Computed values

In the lab, SnS2 (P-3m1) shows a band gap of 2.22 eV (hexagonal, 300 K). HSE06 hybrid DFT predicts that 2H-SnS2 (space group P-3m1) has a calculated maximum gap around the Fermi energy of 2.317 eV and a calculated HOMO-LUMO energy gap ΔE_HL of 2.317 eV. HSE06 hybrid DFT gives a neutral selenium-on-tellurium antisite defect in Cd3HgSe3Te (space group P3m1) (32-atom supercell) a calculated maximum gap around the Fermi energy of 0.582 eV and a calculated HOMO-LUMO energy gap ΔE_HL of 0.582 eV. HSE06 hybrid DFT gives a zinc atom occupying a germanium lattice site in Pd2Ge (space group I4/mmm) (substitution level 1/8) an energy of substitution of 0.24 eV. r2SCAN+SOC predicts that NaLi2LaP2 (11-20) (space group P-3m1) (4.3 Å thick layer) (remark: doubtful: it includes the strain energy of another functional's geometry) has a γ_surf of 0.76 J m⁻². DFT (PBEsol) predicts that the (100) surface of RbNa2SbO4 (space group I-42m) (14.9 Å film) has a γ_surf of 0.50 J m⁻². HISS predicts that a 2D sheet of In3Ga3STe5 (space group Cm) (thickness of 2 layers) (remark: doubtful) has an ionization energy of 5.68 eV. r2SCAN meta-GGA predicts that LaAuSn (space group F-43m) has a volume of 28.2 Å^3/atom. DFT-LDA predicts that Ti substituting for Mn in VMoMn4 (space group F-43m) (1 in 16) has an electronic DOS in a window of about ±0.4 eV centered on the Fermi energy of 1.464 states/eV per atom. r2SCAN meta-GGA predicts that a selenium atom occupying a tellurium lattice site in stannite Cu2HgSiTe4 (space group I-42m) (substitution level 1/16) has an energy of substitution of -0.29 eV. r2SCAN meta-GGA gives Ba4Al4P4ON (space group Cmmm) a calculated band gap of 0.00 eV. PET-OMAD-S (machine-learned potential) gives a lead atom occupying an indium lattice site in Au2Zn2In (space group I4/mmm) (substitution level 1/5) an energy of substitution of 0.03 eV. MS1 gives a magnesium atom occupying a lutetium lattice site in scheelite LuPO4 (substitution level 1/4) a total spin magnetic moment of the cell of 1 Bohr magnetons and a largest atomic spin magnetic moment of 0.099 Bohr magnetons. r2SCAN meta-GGA gives a beryllium atom occupying a gallium lattice site in B2 CoGa (space group Pm-3m) (substitution level 1/16) an energy of substitution of -0.10 eV. BEEF-vdW predicts that Heusler FeCo2Ga has a largest atomic spin magnetic moment of 2.743 Bohr magnetons. HSE03 predicts that Pt3Cu4 (space group R3) has an electronic DOS in a window of about ±0.4 eV centered on the Fermi energy of 0.473 states/eV per atom. r2SCAN meta-GGA gives the (001) surface of BeTlBr3 (space group C2/m) (5.4 Å film) an ionization energy of 6.92 eV.